Calculated properties

1. the reaction Ru(CO)5* → Ru(CO)4* + CO* on Ru(0001) precovered with 7.5 CO per nm², 1.59 nm² cell: harmonic transition-state theory on RPBE//rev-vdW-DF2 (remark: the saddle has no imaginary mode on a rigid slab; may be too fast, as any rise to the separated fragments isn't counted) log10(reaction probability per collision from the gas) at 300 °C, site blocking by the layer ignored -8.7
2. the reaction HI* → H* + I* on Mo(110) precovered with 6.2 Br per nm², 1.12 nm² cell: harmonic transition-state theory on optB88-vdW//rev-vdW-DF2 (remark: the same calculation in rev-vdW-DF2 missed its lab check on clean surfaces' barriers; any barrier to entering the layer is left out; the saddle is mainly another motion than the bond's breaking) log10(reaction probability per collision from the gas) at 300 °C, site blocking by the layer ignored 0.0